Ca2PdIrIn [Pmmn], 2 + 2 superlattice
functional: vdW-DF-C09
mean density of states in a window of roughly ±0.4 eV centred on EF: 0.474 states/eV per atom

Pd3CuAgSb [Pmmm, orthorhombic], 1 + 1 superlattice
functional: r²SCAN
mean density of states in a window of roughly ±0.4 eV centred on EF: 0.379 states/eV per atom

CuAuNiSn2 [P3m1]
functional: r²SCAN
mean density of states in a window of roughly ±0.4 eV centred on EF: 0.334 states/eV per atom

Re2S2TeSe [Imm2, orthorhombic], 1 + 1 superlattice
functional: r²SCAN
mean density of states in a window of roughly ±0.4 eV centred on EF: 0.139 states/eV per atom

MnCo2Sn [P4/mmm, tetragonal]
functional: DFT-LDA
mean density of states in a window of roughly ±0.4 eV centred on EF: 0.603 states/eV per atom
DOS spin polarization near EF: 24.27 %
highest spin magnetic moment among all atomic sites: 2.996 μ_B
experiment: MnCo2Sn (L2_1, Fm-3m): ordered moment 3.6 μB (for Mn)

HfNiCuAl [P-3m1, trigonal]
functional: r²SCAN
mean density of states in a window of roughly ±0.4 eV centred on EF: 0.427 states/eV per atom

L12 TiCo3 [Pm-3m, cubic]
functional: r²SCAN
remark: doubtful
mean density of states in a window of roughly ±0.4 eV centred on EF: 0.747 states/eV per atom
DOS spin polarization near EF: -89.99 %
highest spin magnetic moment among all atomic sites: 1.281 μ_B

W3Pb [Pm-3n, cubic]
functional: WC
mean density of states in a window of roughly ±0.4 eV centred on EF: 0.589 states/eV per atom

YFeC2 [Cc, monoclinic]
functional: GGA-PBEsol
mean density of states in a window of roughly ±0.4 eV centred on EF: 0.593 states/eV per atom

TaNb5 [P-3m1, trigonal]
functional: DFT-LDA
mean density of states in a window of roughly ±0.4 eV centred on EF: 1.422 states/eV per atom

epsilon-Ag3Sn [Pmmn]
functional: GGA-PBEsol
mean density of states in a window of roughly ±0.4 eV centred on EF: 0.266 states/eV per atom

NbSnAs [P4/nmm, tetragonal]
functional: SCAN
mean density of states in a window of roughly ±0.4 eV centred on EF: 0.308 states/eV per atom

Ti2AgAu [Pmm2], 3 + 3 superlattice
functional: DFT-LDA
mean density of states in a window of roughly ±0.4 eV centred on EF: 1.269 states/eV per atom
DOS spin polarization near EF: 3.09 %

ScHf2P [Cmcm]
functional: MS0
mean density of states in a window of roughly ±0.4 eV centred on EF: 0.771 states/eV per atom

LaNiSnSi [Cmcm, orthorhombic]
functional: GGA-PBEsol
mean density of states in a window of roughly ±0.4 eV centred on EF: 0.394 states/eV per atom

Mn2FeNi [Cmmm]
functional: rev-vdW-DF2
remark: doubtful
mean density of states in a window of roughly ±0.4 eV centred on EF: 1.388 states/eV per atom
DOS spin polarization near EF: 21.25 %
highest spin magnetic moment among all atomic sites: 1.088 μ_B